formula	system	functional	remark	result
indium gallium oxide (amorphous, 2 In per 1 Ga)	O atom (bonded to 2 In and 2 Ga; 2.66 Å from the defect) at an O vacancy holding one H (charge +1; as H on metal; the missing O was bonded to 2 In and 1 Ga; nearest metals In at 1.9 Å, Ga at 2.0 Å, In at 2.5 Å, In at 3.4 Å and In at 3.4 Å)	LAK on r2SCAN geometries	such values missed their lab check; a learned potential made the glass	quadrupole coupling C_Q of ¹⁷O 1.71 MHz
clean Al(111) surface	band of the rock of CH3 bonded to Si (mixed with the antisymmetric Si-C stretch of CH3 bonded to Si; the 2nd highest in wavenumber of 3 such; 2 modes per cell) at the reacting site before the step SiMe3* → SiMe2* + Me* (earlier: SiMe3(NMe2) dissociates at its bond to NMe2), 1.1 nm² cell	r2SCAN+rVV10	not checked against measurements	infrared intensity (per cell, field normal to the surface) 0.2 km/mol
isolated Rh adatom on Rh(111) with 0.25 ML of Mn substituted into the surface layer	-	transition-state theory on RPBE with PBEsol's prefactor	not checked against measurements; the program warned about an electronic state; the added element's arrangement is assumed	rate per path of hopping in the easiest direction (25 °C) 2.7e+09 s⁻¹; rate per path of hopping in the easiest direction (100 °C) 9.9e+09 s⁻¹; rate per path of hopping in the easiest direction (250 °C) 4.4e+10 s⁻¹
indium zinc oxide (amorphous, 2 In per 1 Zn)	In atom (bonded to 5 O and 1 H; to 6 O without the defect; 1.97 Å from the defect) at interstitial H (charge -1; as H on metal; nearest metals In at 1.9 Å, In at 2.0 Å, In at 2.2 Å, In at 3.0 Å and Zn at 3.3 Å)	DFT-r2SCAN	such values missed their lab check, which had only other elements; a learned potential made the glass; usually not the lowest form at this charge; includes a lasting rearrangement of the glass	quadrupole coupling C_Q of ¹¹⁵In -101 MHz; field-gradient asymmetry η 0.79